Computed values

Experimentally, BN (cubic, F-43m) has an electron affinity of -0.3 eV. DFT-LDA gives a sheet of BN (space group P-6m2, No. 187) (2 monolayers) (remark: doubtful) an electron affinity of 1.83 eV.
hybrid DFT (HSE06) gives the (010) surface of In3PAsSb (space group Cm) (4.4 Å film) an electron affinity of 3.28 eV.
PBE+D3(BJ) predicts that a sheet of Sb2Se2Te (space group R3m) (1 layer) (remark: doubtful) has an electron affinity of 4.15 eV.
PBE+D3(BJ) gives a sheet of Sn₃SeS₅ (remark: doubtful) an electron affinity of 4.91 eV.
hybrid DFT (HSE06) gives a sheet of Sc₂Ge₂S₅ (space group P-3m1, No. 164) (1 ML) an electron affinity of 4.80 eV.
DFT (PBEsol) gives ordered CdS₀.₅Se₀.₅(11-20) surface (space group R-3m, No. 166) (thickness t = 7.8 Å) an electron affinity of 4.99 eV.
BLYP gives the (11-20) surface of rhombohedral Al4C3 (space group R-3m) (6.7 Å film) an electron affinity of 2.81 eV.
PBE0+D3(BJ)-ATM gives ScCdInO₄(11-20) surface (space group R3m, No. 160) (thickness t = 5.1 Å) an electron affinity of 2.93 eV.
When ZnS (cubic, F-43m) is measured, the electron affinity is 3.9 eV (298 K). DFT (PBEsol) gives wurtzite ZnS(10-10) surface (thickness t = 10.0 Å) an electron affinity of 3.90 eV.
DFT (PBE) gives tetragonal PbWO₄(001) surface (thickness t = 12.3 Å) an electron affinity of 3.97 eV.
hybrid DFT (HSE06) predicts that SnSi₂Ge₃(100) surface (space group I-4m2, No. 119) (H-terminated 6.1 Å slab) has an electron affinity of 3.12 eV.
HSE06@PBE gives ordered Mg₀.₅Zn₀.₅O(11-20) surface (space group P3m1, No. 156) (thickness t = 9.9 Å) an electron affinity of 3.48 eV.
In experiments on SnO2 (rutile, P42/mnm), the electron affinity is 4.5 eV (approximate, from conduction band minimum versus vacuum). revPBE gives tetragonal rutile SnO₂(001) surface (thickness t = 4.8 Å) an electron affinity of 5.35 eV.
DFT (PBEsol) predicts that LiNbS₃(11-20) surface (space group R3c, No. 161) (thickness t = 6.3 Å) has an electron affinity of 5.01 eV.
In the lab, Bi2Te3 (R-3m) shows an electron affinity of 5.2 eV. DFT-LDA gives a sheet of Bi₂Te₃ (space group R-3m, No. 166) (3 monolayers) an electron affinity of 4.80 eV.
vdW-DF-C09 gives ordered AlP₀.₅As₀.₅(11-20) surface (space group P3m1, No. 156) (thickness t = 5.9 Å) an electron affinity of 4.39 eV.
hybrid DFT (HSE06) gives In₂GaAsSb₂(11-20) surface (space group P3m1, No. 156) (thickness t = 8.8 Å) an electron affinity of 3.71 eV.
LAK predicts that the (010) surface of LiBO2 (space group P21/c) (10.9 Å film) has an electron affinity of 0.90 eV.
DFT (r2SCAN) predicts that ordered Ga₀.₅Al₀.₅As(010) surface (space group Cm, No. 8) (thickness t = 4.0 Å) has an electron affinity of 3.65 eV.
DFT (PBE) predicts that a sheet of Bi₃SbTe₆ has an electron affinity of 4.28 eV.
HSE06@PBE gives a sheet of Sn3S2Se4 (space group Cm) (1 layer) (remark: doubtful) an electron affinity of 4.93 eV.
revPBE+D3(BJ) predicts that a sheet of ordered Sn₀.₅Ge₀.₅SSe (space group Pm, No. 6) (1 ML) (remark: doubtful) has an electron affinity of 5.30 eV.
WC gives CdGeN₂(11-20) surface (space group P3m1, No. 156) (thickness t = 8.2 Å) an electron affinity of 4.86 eV.
In experiments on Si3N4 (amorphous), the electron affinity is 2.1 eV. PBE+D3(BJ) gives beta-Si₃N₄(0001) surface (thickness t = 4.4 Å) an electron affinity of 4.65 eV.